Ni2Al [Fd-3m, cubic], constrained to the Ni2In lattice by PBEsol+SOC → density of states within about 0.2 eV of the Fermi level 1.346 states/eV per atom, largest spin moment on one atom 0.000 μB
K2MgC2O6 [R-3m] by HSE06 hybrid DFT → computed band gap 6.08 eV
MgCuZn3O5 [Imm2, orthorhombic] by HSE06 hybrid DFT → formation energy -1.52 eV per atom
Ag3Pd [Pm-3m, cubic], constrained to the Ag3Cu lattice by r2SCAN meta-GGA → lowest optical phonon at the zone centre (negative if imaginary) 128.8 cm⁻¹
BaSr2Cu [P4mm, tetragonal] by DFT (PBEsol) → formation energy 0.05 eV per atom
CsK2Cl3 [P-3m1, trigonal] by DD-RSH-CAM → computed smallest direct gap 8.658 eV
AuCu5Ga2 [I4/mmm, tetragonal] by r2SCAN meta-GGA → density of states within about 0.2 eV of the Fermi level 0.289 states/eV per atom
K2PtS2 [Immm, orthorhombic] by r2SCAN meta-GGA → mean electronic relative permittivity 4.967, long-wavelength refractive index (mean over directions) 2.229
Hf2TiS2Se4 [P3m1, trigonal], (0001) plane strained biaxially by -3% by r2SCAN+D3(BJ) → volume 22.1 Å³ per atom
Sr3BiBr3 [Pm-3m] by PET-MAD-S 1.6 (machine-learned potential) → shear modulus (Hill average) 17.64 GPa, Young's modulus (Hill average) 43.63 GPa, elastic constant C11 68.04 GPa, elastic constant C12 7.41 GPa, elastic constant C44 12.08 GPa, Poisson's ratio (Hill average) 0.237
TiNb3C4 [Pm-3m, cubic], constrained to the Nb3CrC4 lattice by r2SCAN meta-GGA → lowest optical phonon at the zone centre (negative if imaginary) 220.0 cm⁻¹
plumbous oxide (PbO) [Imm2, orthorhombic], (001) plane strained biaxially by -0.8% by r2SCAN meta-GGA → lattice constant a 3.543 Å, lattice constant b 13.76 Å, lattice constant c 4.903 Å, density 9.304 g/cm³, mean distance to the nearest neighbour 2.267 Å, shortest distance from Pb to its first shell of neighbours 2.235 Å [measured: unstrained PbO (red, P4/nmm): density = 9350 kg/m³ (298 K)]
KCaSb [P4/nmm, tetragonal] by DFT (PBEsol) → computed smallest direct gap 1.715 eV
Ti5MoCo4 [P4/mmm, tetragonal], (110) plane strained biaxially by +1.5% by DFT (PBEsol) → volume 13.4 Å³ per atom
Ba3SrGa4Si4 [P-6m2], -2.25% uniaxial strain along [0001] by DFT (PBEsol) → volume 24.8 Å³ per atom
Ga4P3Sb [P3m1] by MACE-MPA-0 (machine-learned potential) → volume 23.1 Å³ per atom
Ga3AlN3Sb [Cm, monoclinic], (001) plane strained biaxially by -1.2% by r2SCAN meta-GGA → lattice constant a 6.979 Å, lattice constant b 6.905 Å, lattice constant c 5.884 Å, density 5.765 g/cm³, mean distance to the nearest neighbour 2.025 Å, shortest distance from Sb to its first shell of neighbours 2.441 Å
Gd3GaO [Pm-3m, cubic] by PBEsol+U (remark: not the ground state) → volume 21.0 Å³ per atom
Sr2LuBiO6 [C2/m, monoclinic] by WC (remark: doubtful: it includes the strain energy of another functional's geometry) → formation energy -2.50 eV per atom
AuGaSe2 [P1, triclinic] by rev-vdW-DF2 → volume 25.0 Å³ per atom
Ag2CdGeSe2Te2 [Fmm2, orthorhombic] by DFT (PBEsol) → bulk modulus 51 GPa
GaAl4N5 [R3m] by r2SCAN meta-GGA → computed band gap 3.47 eV
Sr2Lu2Cu2Se3S3 [Cm] by r2SCAN meta-GGA → computed band gap 1.42 eV
Hg2SnGeP4 [I-4, tetragonal], constrained to the Hg2SnGeAs4 lattice by DFT (PBEsol) (remark: without LO-TO splitting) → highest zone-center phonon frequency 297 cm⁻¹